Computed values

A surface O atom (bonded to 2 W, and to Hf of the adsorbate; 0.5 Å above the adsorbate-free surface's top heavy atom) beside the adsorbed product of the step HfCl4 → HfCl3* + Cl* on 0.5 ML O(3-fold hollow)/W(110)-(2×1) (coverage 0.88 × 10¹⁴ cm⁻²) was studied in r²SCAN+rVV10 (remark: the product may have lower forms), where its minimum O–W bond length equals 2.07 Å, its maximum O–W bond length equals 2.16 Å and its O–Hf bond length to the adsorbate equals 1.97 Å.